DFT results

one Sb adatom on a θ-TaN(0001) slab whose next N layer is wholly NH was studied in transition-state theory on r2SCAN+rVV10 with rev-vdW-DF2's prefactor (remark: this method missed its lab check on barriers; the program warned about an electronic state; the slab's magnetism may be an artefact; an idealized termination), where its jump rate per path along the easiest diffusion direction at 25 °C equals 2.6e+07 s⁻¹, its jump rate per path along the easiest diffusion direction at 100 °C equals 2.5e+08 s⁻¹, its jump rate per path along the easiest diffusion direction at 250 °C equals 3.2e+09 s⁻¹ and its jump rate per path along the easiest diffusion direction at 400 °C equals 1.3e+10 s⁻¹.
Within transition-state theory on RPBE with r2SCAN+rVV10's prefactor, a single Co adatom on Ti-substituted Ru(0001) (Ti in 1/4 of the top layer) (remark: not checked against measurements; the added element's arrangement is assumed) is found to have a jump rate per path along the easiest diffusion direction at 25 °C of 350 s⁻¹, a jump rate per path along the easiest diffusion direction at 100 °C of 36000 s⁻¹, a jump rate per path along the easiest diffusion direction at 250 °C of 7.2e+06 s⁻¹ and a jump rate per path along the easiest diffusion direction at 400 °C of 1.3e+08 s⁻¹.
Within transition-state theory on r2SCAN+rVV10 with PBEsol's prefactor, a single Ru adatom on Cu(111) with Co in a quarter of its top layer (remark: not checked against measurements; the added element's arrangement is assumed) is found to have a jump rate per path along the easiest diffusion direction at 25 °C of 5500 s⁻¹, a jump rate per path along the easiest diffusion direction at 100 °C of 270000 s⁻¹, a jump rate per path along the easiest diffusion direction at 250 °C of 2.3e+07 s⁻¹ and a jump rate per path along the easiest diffusion direction at 400 °C of 2.7e+08 s⁻¹.
a single chlorine atom on the (100) face of aluminum was studied in transition-state theory on r2SCAN+rVV10 (remark: this method missed its lab check on barriers; only a scale, as the barrier is under 3 kT), where its jump rate per path along the easiest diffusion direction at 25 °C equals 4.1e+11 s⁻¹, its jump rate per path along the easiest diffusion direction at 100 °C equals 6e+11 s⁻¹, its jump rate per path along the easiest diffusion direction at 250 °C equals 9.4e+11 s⁻¹ and its jump rate per path along the easiest diffusion direction at 400 °C equals 1.2e+12 s⁻¹.
a single nitrogen atom on the (100) face of iridium was studied in transition-state theory on RPBE with r2SCAN+rVV10's prefactor (remark: the same calculation in r2SCAN+rVV10 missed its lab check on barriers; only a scale, as the barrier is under 3 kT), where its jump rate per path along the easiest diffusion direction at 400 °C equals 1.4e+11 s⁻¹.
Within transition-state theory on r2SCAN+rVV10, a single Cr adatom on bare CoSi2(111), ending in a Si-Co-Si trilayer (remark: this method missed its lab check on barriers; functionals disagree on its spin) is found to have a jump rate per path along the easiest diffusion direction at 25 °C of 2.3e-07 s⁻¹, a jump rate per path along the easiest diffusion direction at 100 °C of 0.0020 s⁻¹, a jump rate per path along the easiest diffusion direction at 250 °C of 60 s⁻¹ and a jump rate per path along the easiest diffusion direction at 400 °C of 18000 s⁻¹.
Ni adatom/4H-SiC(0001):H (one H on each outermost Si) was studied in transition-state theory on HSE06//r2SCAN+rVV10 with r2SCAN+rVV10's prefactor (remark: the same calculation in r2SCAN+rVV10 missed its lab check on barriers), where its jump rate per path along the easiest diffusion direction at 25 °C equals 510000 s⁻¹, its jump rate per path along the easiest diffusion direction at 100 °C equals 1.3e+07 s⁻¹, its jump rate per path along the easiest diffusion direction at 250 °C equals 5.3e+08 s⁻¹ and its jump rate per path along the easiest diffusion direction at 400 °C equals 4.2e+09 s⁻¹.
an individual antimony adatom on the surface of monolayer 1T-PtS2 was studied in transition-state theory on PBEsol (remark: the same calculation in r2SCAN+rVV10 missed its lab check on barriers; functionals disagree on its spin; the prefactor is assumed, and may be tenfold off), where its jump rate per path along the easiest diffusion direction at 25 °C equals 1.9e+11 s⁻¹.
Within transition-state theory on RPBE with r2SCAN+rVV10's prefactor, a single Cu adatom on Pt-substituted Ta(110) (Pt in 1/4 of the top layer) (remark: not checked against measurements; the added element's arrangement is assumed) is found to have a jump rate per path along the easiest diffusion direction at 25 °C of 1.7e+06 s⁻¹, a jump rate per path along the easiest diffusion direction at 100 °C of 3e+07 s⁻¹, a jump rate per path along the easiest diffusion direction at 250 °C of 7.6e+08 s⁻¹ and a jump rate per path along the easiest diffusion direction at 400 °C of 4.6e+09 s⁻¹.
Within transition-state theory on rev-vdW-DF2 with r2SCAN+rVV10's prefactor, a single Pt adatom on monolayer MoS2 under 3% of biaxial tension (remark: the same calculation in r2SCAN+rVV10 missed its lab check on barriers) is found to have a jump rate per path along the easiest diffusion direction at 25 °C of 22 s⁻¹, a jump rate per path along the easiest diffusion direction at 100 °C of 3500 s⁻¹, a jump rate per path along the easiest diffusion direction at 250 °C of 1.1e+06 s⁻¹ and a jump rate per path along the easiest diffusion direction at 400 °C of 2.8e+07 s⁻¹.
a single cobalt adatom on rhodium (111) subjected to 1.5% in-plane biaxial compression was studied in transition-state theory on r2SCAN+rVV10 with PBEsol's prefactor (remark: not checked against measurements; the slab's magnetism may be an artefact), where its jump rate per path along the easiest diffusion direction at 25 °C equals 2.6e+10 s⁻¹ and its jump rate per path along the easiest diffusion direction at 100 °C equals 6.6e+10 s⁻¹.
Within transition-state theory on r2SCAN+rVV10, a single Cr adatom on clean Si(100)-p(2×2) with buckled dimers (remark: this method missed its lab check on barriers; the adatom is metastable, as it's lower once it enters or rearranges the surface; probably depends on the cell's size) is found to have a jump rate per path along the easiest diffusion direction at 25 °C of 160000 s⁻¹, a jump rate per path along the easiest diffusion direction at 100 °C of 4.7e+06 s⁻¹, a jump rate per path along the easiest diffusion direction at 250 °C of 2.2e+08 s⁻¹ and a jump rate per path along the easiest diffusion direction at 400 °C of 1.8e+09 s⁻¹.
Within transition-state theory on RPBE with r2SCAN+rVV10's prefactor, a single molybdenum adatom on platinum (111) subjected to 1.5% in-plane biaxial compression (remark: not checked against measurements) is found to have a jump rate per path along the easiest diffusion direction at 25 °C of 2.3e+08 s⁻¹, a jump rate per path along the easiest diffusion direction at 100 °C of 1.9e+09 s⁻¹, a jump rate per path along the easiest diffusion direction at 250 °C of 2.1e+10 s⁻¹ and a jump rate per path along the easiest diffusion direction at 400 °C of 8.2e+10 s⁻¹.
Within transition-state theory on r2SCAN+rVV10 with RPBE's prefactor, an isolated Ni adatom on 2 ML of pseudomorphic Ni on Co(0001) (remark: not checked against measurements; the added element's arrangement is assumed) is found to have a jump rate per path along the easiest diffusion direction at 25 °C of 2.5e+10 s⁻¹ and a jump rate per path along the easiest diffusion direction at 100 °C of 6.3e+10 s⁻¹.
Within transition-state theory on PBEsol with r2SCAN+rVV10's prefactor, a single boron atom on the (111) face of gold (remark: the same calculation in r2SCAN+rVV10 missed its lab check on barriers) is found to have a jump rate per path along the easiest diffusion direction at 25 °C of 1.5e+10 s⁻¹, a jump rate per path along the easiest diffusion direction at 100 °C of 6.3e+10 s⁻¹, a jump rate per path along the easiest diffusion direction at 250 °C of 3.1e+11 s⁻¹ and a jump rate per path along the easiest diffusion direction at 400 °C of 7.7e+11 s⁻¹.
Sb/NiSi(010) (single adatom, clean surface, Pnma setting with b shortest) was studied in transition-state theory on rev-vdW-DF2 with r2SCAN+rVV10's prefactor (remark: the same calculation in r2SCAN+rVV10 missed its lab check on barriers; probably depends on the cell's size; the thin slab distorts; the surface is metastable, as it has a lower form), where its jump rate per path along the easiest diffusion direction at 25 °C equals 34000 s⁻¹, its jump rate per path along the easiest diffusion direction at 100 °C equals 1.3e+06 s⁻¹, its jump rate per path along the easiest diffusion direction at 250 °C equals 8.1e+07 s⁻¹ and its jump rate per path along the easiest diffusion direction at 400 °C equals 8e+08 s⁻¹.
a single Al adatom on monolayer MoSe2 was studied in transition-state theory on r2SCAN+rVV10 (remark: this method missed its lab check on barriers), where its jump rate per path along the easiest diffusion direction at 25 °C equals 6.9e+08 s⁻¹, its jump rate per path along the easiest diffusion direction at 100 °C equals 4.3e+09 s⁻¹, its jump rate per path along the easiest diffusion direction at 250 °C equals 3.5e+10 s⁻¹ and its jump rate per path along the easiest diffusion direction at 400 °C equals 1.1e+11 s⁻¹.
a single chlorine atom on the (111) face of palladium was studied in transition-state theory on r2SCAN+rVV10 with PBEsol's prefactor (remark: this method missed its lab check on barriers; the slab's magnetism may be an artefact), where its jump rate per path along the easiest diffusion direction at 25 °C equals 2.9e+09 s⁻¹, its jump rate per path along the easiest diffusion direction at 100 °C equals 1.2e+10 s⁻¹, its jump rate per path along the easiest diffusion direction at 250 °C equals 6.1e+10 s⁻¹ and its jump rate per path along the easiest diffusion direction at 400 °C equals 1.5e+11 s⁻¹.
Within transition-state theory on rev-vdW-DF2, a single Ga atom adsorbed on the bare (001) surface of W2N in the tetragonal β-Mo2N structure (remark: the same calculation in r2SCAN+rVV10 missed its lab check on barriers; the surface is metastable, as it has a lower form) is found to have a jump rate per path along the easiest diffusion direction at 25 °C of 0.0040 s⁻¹, a jump rate per path along the easiest diffusion direction at 100 °C of 4.4 s⁻¹, a jump rate per path along the easiest diffusion direction at 250 °C of 13000 s⁻¹ and a jump rate per path along the easiest diffusion direction at 400 °C of 1.1e+06 s⁻¹.
Within transition-state theory on HSE06//r2SCAN+rVV10 with r2SCAN+rVV10's prefactor, a single Pt adatom on monolayer MoTe2 (remark: the same calculation in r2SCAN+rVV10 missed its lab check on barriers) is found to have a jump rate per path along the easiest diffusion direction at 25 °C of 27 s⁻¹, a jump rate per path along the easiest diffusion direction at 100 °C of 4800 s⁻¹, a jump rate per path along the easiest diffusion direction at 250 °C of 1.7e+06 s⁻¹ and a jump rate per path along the easiest diffusion direction at 400 °C of 4.5e+07 s⁻¹.
Within transition-state theory on r2SCAN+rVV10, a lone W adatom on two epitaxial Ta monolayers strained to the in-plane lattice of the underlying Mo(110) (remark: not checked against measurements; the added element's arrangement is assumed) is found to have a jump rate per path along the easiest diffusion direction at 25 °C of 42 s⁻¹, a jump rate per path along the easiest diffusion direction at 100 °C of 5900 s⁻¹, a jump rate per path along the easiest diffusion direction at 250 °C of 1.6e+06 s⁻¹ and a jump rate per path along the easiest diffusion direction at 400 °C of 3.6e+07 s⁻¹.
Within transition-state theory on rev-vdW-DF2 with r2SCAN+rVV10's prefactor, a single H atom adsorbed on clean TaC(100) (remark: the same calculation in r2SCAN+rVV10 missed its lab check on barriers) is found to have a jump rate per path along the easiest diffusion direction at 25 °C of 210 s⁻¹, a jump rate per path along the easiest diffusion direction at 100 °C of 30000 s⁻¹, a jump rate per path along the easiest diffusion direction at 250 °C of 8.7e+06 s⁻¹ and a jump rate per path along the easiest diffusion direction at 400 °C of 2.1e+08 s⁻¹.
Within transition-state theory on r2SCAN+rVV10, a single Au adatom on monolayer h-BN under 3% of biaxial tension (remark: this method missed its lab check on barriers; the prefactor is assumed, and may be tenfold off; only a scale, as the barrier is under 3 kT) is found to have a jump rate per path along the easiest diffusion direction at 250 °C of 1.3e+12 s⁻¹ and a jump rate per path along the easiest diffusion direction at 400 °C of 2.6e+12 s⁻¹.
Within transition-state theory on PBEsol, the antimony adatom on graphene (remark: the same calculation in r2SCAN+rVV10 missed its lab check on barriers; a barrier under about 0.01 eV isn't resolved; the prefactor is assumed, and may be tenfold off; only a scale, as the barrier is under 3 kT) is found to have a jump rate per path along the easiest diffusion direction at 25 °C of 6e+12 s⁻¹, a jump rate per path along the easiest diffusion direction at 100 °C of 7.5e+12 s⁻¹, a jump rate per path along the easiest diffusion direction at 250 °C of 1.1e+13 s⁻¹ and a jump rate per path along the easiest diffusion direction at 400 °C of 1.4e+13 s⁻¹.